Calculated properties

Calculations on V₆O₁₃ (C2/m, no. 12) with DFT (LDA) yield a K0 of 206 GPa.

With DFT-PBE, we obtain for Pb5Ge3O11 (P3) an a of 10.463 Å and a c lattice constant of 10.944 Å. When Pb5Ge3O11 (P3) is measured, a = 10.19, c = 10.624 Å (ferroelectric, trigonal P3).

With MACE-MPA-0 (a learned potential that was trained on PBE), at its own relaxed structure and not DFT's, we obtain for ottemannite Sn2S3 (Pnma) a formation energy per atom of -0.41 eV per atom. When it is measured, the formation enthalpy is -263.59 kJ/mol (298 K).

Calculations on ThS (Fm3̄m, no. 225) with PBE0 yield a formation energy per atom of -2.01 eV per atom. Experiment gives it a formation enthalpy of -94.5 kcal/mol (single crystal, 298 K).

Calculations on CaI₂ (P3̄m1, no. 164) with B3LYP (remark: it relaxed far from the starting structure) yield a formation energy per atom of -1.90 eV per atom. As measured, CaI2 (P-3m1) has a formation enthalpy of -535.9 kJ/mol (298 K).

With AM05, we obtain for YbAgGe (P6̄2m, no. 189) an elastic stiffness c33 of 110 GPa, an elastic stiffness c44 of 55.9 GPa and an elastic stiffness c66 of 35.1 GPa. Measurements on it find a C33 of 39.7 GPa (ZrNiAl type, single crystal, 4.2 K, ultrasonic phase comparison), a C44 of 34.4 GPa (hexagonal, single crystal, 4.2 K, zero field, ultrasonic phase comparison) and a C66 of 25 GPa (single crystal, 4.2 K, zero magnetic field, ultrasonic phase comparison).

With DFT-PBEsol, we obtain for TlCuSe2 (I-42d) an a of 5.848 Å and a c lattice constant of 11.773 Å. Experimentally, it has a = 5.844, c = 11.65 Å (chalcopyrite, L.T., 298 K).

Calculations on tetragonal BiOBr (P4/nmm, no. 129) (using the r2SCAN-rVV10 relaxed structure) with G0W0 from r²SCAN yield a computed smallest valence-to-conduction band separation at the same k-point of 3.93 eV. In experiments on it, the smallest direct gap is 3.0 eV (293 K, optical absorption).